Computed values

## monoclinic zirconium(IV) oxide (P2_1/c), (Y_Zr–Vac_O) defect complex, net charge +1, at the O lattice position having 3 Zr atoms 2.05 to 2.16 Å away
r2SCAN results
remark: such values missed their lab check
ΔEB(O 1s) w.r.t. perfect bulk (initial-state approx., 1 atom, 4.6 Å from defect center): 0.41 eV
ΔEB(O 1s) w.r.t. perfect bulk (initial-state approx., 1 atom, 5.2 Å from defect center): 0.60 eV

## monoclinic hafnium(IV) oxide (P2_1/c), (Ba_Hf–Nb_Hf) defect complex, in the q = -1 charge state
r2SCAN results
remark: such values missed their lab check
initial-state O 1s core-level binding-energy shift relative to the perfect crystal (single atom 3.3 Å from the defect center, lower value of the 2 inequivalent sites at that distance): -0.67 eV
initial-state O 1s core-level binding energy shift relative to the pristine crystal for an atom 3.3 Å from the defect center (higher value of 2 inequivalent site types at that distance): -0.58 eV
ΔEB(O 1s) w.r.t. perfect bulk (initial-state approx., 1 atom, 3.4 Å from defect center): 0.07 eV
ΔEB(O 1s) w.r.t. perfect bulk (initial-state approx., 1 atom, 3.7 Å from defect center): 0.21 eV
initial-state O 1s core-level binding-energy shift relative to the perfect crystal (single atom 3.8 Å from the defect center, lower value of the 2 inequivalent sites at that distance): -0.62 eV
initial-state O 1s core-level binding energy shift relative to the pristine crystal for an atom 3.8 Å from the defect center (higher value of 2 inequivalent site types at that distance): -0.01 eV